tetragonal manganese nickel bismuth arsenide (MnNi₇Bi₂As₂) in I4/mmm
functional: r2SCAN meta-GGA
bulk resistivity times mean free path along the axis where the product is largest: 33.3 ×10⁻¹⁶ Ω m²
transport spin polarization Pt: -2 %

tetragonal intermetallic Hf₂Co₂Ag in P4/mbm
functional: r2SCAN meta-GGA
Co NQCC (absolute value): 30.5 MHz
highest ν_NQR(Co): 6.40 MHz
Ag-site Vzz: 14.6 ×10²¹ V/m²
η of the EFG at Ag: 0.00

Sr5YZn6 in Cmmm
functional: r2SCAN meta-GGA
width of the hyperbolic region: 0.00 eV
⟨ε2^inter⟩ (800–2500 nm): 32

triclinic C₈H₇N₃O₃S in P-1
functional: r2SCAN+rVV10
C–H nearest-neighbor distance: 1.08 Å
smallest nitrogen–nitrogen separation d_min: 1.12 Å
C–O nearest-neighbor distance: 1.22 Å
smallest carbon–carbon separation d_min: 1.38 Å
O–S nearest-neighbor distance: 1.43 Å

monoclinic intermetallic Ca₃Ag₂Sn₄ in C2/m
functional: r2SCAN meta-GGA
⟨ε2^inter⟩ (800–2500 nm): 11

rhombohedral potassium bismuth plutonium selenide (K₄BiPu₃Se₈) in R-3m
functional: r2SCAN+rVV10
5f orbital population per Pu atom (occupied states): 5.3
normalized first moment of the occupied Pu 5f projected density of states about the VBM: -0.59 eV
4p orbital population per Se atom (occupied states): 4.7
normalized first moment of the occupied Se 4p projected density of states about the VBM: -2.37 eV

La2Fe2Ga in Immm
functional: r2SCAN meta-GGA
4s orbital population per Ga atom (occupied states): 1.2
occupied Ga 4s band centre relative to EF: -6.54 eV
4p orbital population per Ga atom (occupied states): 2.5
occupied Ga 4p band centre relative to EF: -2.06 eV

Hf4RhIr2 in R-3m
functional: r2SCAN meta-GGA
real part of the dielectric function at 633 nm: -0.25
optical dielectric constant (imaginary part, 633 nm): 17